Computed values

Crystal; Symmetry; System; experiment; Functional; Remark; Result
NbMo3S8; P-6m2; +3% biaxial strain in the (0001) plane, other dimensions held; -; GFN1-xTB (tight binding); doubtful: it relaxed to a cell whose proportions differ from the given one's by over 8%; "electronic density of states near the Fermi level (within about 0.4 eV) 0.253 states/eV per atom; energy difference ΔE with respect to the unstrained lattice 17.09 meV atom⁻¹; ⟨σ∥⟩ (tension positive) 4.882 GPa"
Pb3Cu3Sb2WO14; P321; -; -; PBE; -; formation enthalpy -1.12 eV atom⁻¹
RuCoNiSi6; Imm2; -; -; PET-OMat-S (machine-learned potential); -; average volume per atom 13.8 Å³ per atom
InGa3N4; Cm; -0.5% biaxial strain in the (100) plane; -; PBE; -; average volume per atom 12.7 Å³ per atom
MAX-phase Mo₂GaC; -; biaxially strained by +1.5% in the (0001) plane; -; PBEsol; -; lattice strain perpendicular to the (0001) planes -1.690 %
TaNbP₂; Imm2; Imm2 configuration, 17% heteroatomic pairs; -; LAK; doubtful: it includes the strain energy of another functional's geometry; formation enthalpy -0.97 eV atom⁻¹
Pb₃HfTi₂O₉; P4mm; -; -; SevenNet-l3i5 (machine-learned potential); doubtful: it relaxed to a cell whose proportions differ from the given one's by over 8%; "VRH shear modulus G 25.60 GPa; VRH Young's modulus 66.75 GPa; elastic constant C11 194.0 GPa; elastic constant C12 85.79 GPa; elastic constant C13 60.58 GPa; elastic constant C33 33.98 GPa"
MgLa₂GeO₆; P4/mmm; -; -; revPBE; -; calculated minimum direct band gap 3.091 eV
Sr₂CaO₃; P-3m1; biaxially strained by -1.2% in the (0001) plane; -; rigid-ion Morse (force field); -; lowest ω_opt(Γ) (< 0 if imaginary) 111.6 cm⁻¹
Sn6SSe2Te3; C2/m; +1% biaxial strain in the (001) plane; -; HSE06; doubtful: the step to a band edge, which was taken from another method's bands, may not hold here; calculated energy gap 0.00 eV
NiPt₃GeSi₃; Pm; -; -; PBE; -; "smallest first-neighbour distance of nickel 2.366 Å; longest center-to-vertex distance in the Ni coordination polyhedron 2.983 Å"
zinc-blende GaAs; F-43m; -; shear modulus 46.6 GPa, Young's modulus 120.4 GPa (zincblende, isotropic polycrystal average), C11 118.8 GPa (single crystal, 293 K, ultrasonic), C12 53.8 GPa (cubic, single crystal), C44 59.2 GPa (cubic, single crystal); PBEsol; -; "VRH shear modulus G 43.24 GPa; VRH Young's modulus 107.5 GPa; elastic constant C11 109.7 GPa; elastic constant C12 49.57 GPa; elastic constant C44 55.18 GPa"
TiWNi₃Al₃; R3m; -; -; PW91; doubtful: it includes the strain energy of another functional's geometry; formation enthalpy -0.30 eV atom⁻¹
Ti₃CN; R-3; -; -; PET-OMat-S (machine-learned potential); -; formation enthalpy -1.12 eV atom⁻¹
trigonal selenium; -; biaxially strained by +2% in the (0001) plane; unstrained Se (hexagonal (grey, metallic), P3121): static permittivity 8.5 (at 3.3 cm wavelength); PBE+D3(BJ); doubtful; static dielectric constant ε0 21.5
Ga₅PAs₃Sb; R3m; -; -; GFN1-xTB (tight binding); -; "VRH shear modulus G 25.99 GPa; VRH Young's modulus 67.91 GPa; elastic constant C11 94.36 GPa; elastic constant C12 45.57 GPa; elastic constant C13 33.55 GPa; elastic constant C33 112.9 GPa"